First-principles data

bare MgO(100), C atom (in CH3; bonded to 3 H, and to Mg of the surface) of the adsorbed product of the step AlMe3 → AlMe2* + Me*, coverage 0.71 per nm²
functional: HSE06 ΔSCF on r²SCAN+rVV10 geometries
remark: its lab check passed, but had no case like this; the product may have lower forms
core-level C 1s binding energy (from the vacuum level of the adsorbate-free surface, calibrated to one measured line): 285.84 eV

a-InZnO (In:Zn = 2:1), In atom (neighbours O at 2.05, 2.14, 2.15 and 2.22 Å; nearest metal Zn at 2.91 Å; 2.17 Å from the defect) with the most spin in its sphere at an O vacancy with one H 3.1 Å away (charge 0; as H on metal; the missing O was bonded to 3 In and 1 Zn; the metals nearest to the vacant site are In at 1.8 Å, In at 2.2 Å, In at 2.2 Å, In at 3.4 Å and In at 3.5 Å)
functional: DFT (r2SCAN)
remark: not checked against measurements; a learned potential made the glass; the structure isn't a minimum in HSE06; this method's Ga and In couplings were 30 to 70% too small in two measured radicals; the isotropic part lacks core polarization; this form is never the stable one in HSE06
isotropic ¹¹⁵In hyperfine coupling: 943 MHz
principal ¹¹⁵In hyperfine value (smallest in size): 870 MHz
principal ¹¹⁵In hyperfine value (middle in size): 872 MHz
principal ¹¹⁵In hyperfine value (largest in size): 1088 MHz

hexagonal La₂O₃, C substitutional on La (C_La), total magnetization (μB): 2 for q = +3, 1 for q = +2
functional: HISS
remark: the same atoms are lower as another defect; from an extrapolated curve; such barriers missed their lab check, and real ones can be far lower
classical capture barrier from the configuration-coordinate curves (electron capture at charge +3): 2.46 eV

reaction CH3OH* → CH3* + OH* on Ru(0001) precovered with 5.9 CH3 per nm², lateral cell area: 1.02 nm²
functional: harmonic transition-state theory on rev-vdW-DF2
remark: this method missed its lab check on clean surfaces' barriers
log10 of the forward rate constant in s⁻¹ (200 °C): -2.3
log10 of the forward rate constant in s⁻¹ (300 °C): 0.5
log10 of the forward rate constant in s⁻¹ (400 °C): 2.6
log10 of the backward rate constant in s⁻¹ (300 °C, per site at unit coverages): -6.3
log10 of the reaction probability per collision from the gas (300 °C, if the layer doesn't block it): -12.3

inward N diffusion at stepped Mo(321), θ_N = 5.4 nm⁻² (3 atoms/cell), least-bound adatom, IS: lowest on-surface minimum, FS: lowest subsurface minimum at depth ≤ 2.15 Å, rest of the adlayer still adsorbed
functional: BEEF-vdW on rescaled rev-vdW-DF2 geometries
remark: not checked against measurements; a whole plane shifted sideways, so it may depend on the slab's size; the highest saddle may be that of a move along the surface; the saddle leads to a state with another adatom moved
overall barrier (without zero-point energy): 1.79 eV

gaseous Al(CF3)Cl2, name: dichloro(trifluoromethyl)aluminium
functional: G0W0@ωB97X-D3(BJ)//ωB97X-D3(BJ)
remark: not checked against measurements
binding energy of occupied level 8 (counted from the highest, with levels of like energy grouped): 15.8 eV
binding energy of occupied level 9 (counted from the highest, with levels of like energy grouped): 16.9 eV
binding energy of occupied level 10 (counted from the highest, with levels of like energy grouped): 19.6 eV
binding energy of occupied level 11 (counted from the highest, with levels of like energy grouped): 20.0 eV
binding energy of occupied level 12 (counted from the highest, with levels of like energy grouped): 23.4 eV
binding energy of occupied level 13 (counted from the highest, with levels of like energy grouped): 25.8 eV

amorphous In-Ga-Zn-O (In:Ga:Zn = 3:1:1), random atom, without defects
functional: HSE06 ΔSCF on r²SCAN geometries
remark: not checked against measurements; a learned potential made the glass
core-level O 1s binding-energy shift (relative to its element's mean in the defect-free film, mean over 64 sites): -0.01 eV
core-level O 1s binding-energy shift (relative to its element's mean in the defect-free film, lowest of 64 sites): -0.76 eV
core-level O 1s binding-energy shift (relative to its element's mean in the defect-free film, highest of 64 sites): 0.98 eV
scatter (1σ) of the core-level O 1s binding-energy shift (over 64 sites): 0.40 eV
core-level O 1s binding-energy shift (relative to its element's mean in the defect-free film, mean over the 15 sites where it's bonded to 2 In and 1 Ga): 0.00 eV
core-level O 1s binding-energy shift (relative to its element's mean in the defect-free film, mean over the 7 sites where it's bonded to 2 In, 1 Ga and 1 Zn): 0.20 eV

monoclinic ZrO₂ (space group No. 14), Fe substitutional on Zr (Fe_Zr), total magnetization (μB): 5 for q = -1, 4 for q = -2
functional: DD-r²SCAN
mass-weighted displacement ΔQ between the charge states (-1/-2): 1.55 amu^½ Å
largest displacement of an atom between the charge states (-1/-2): 0.17 Å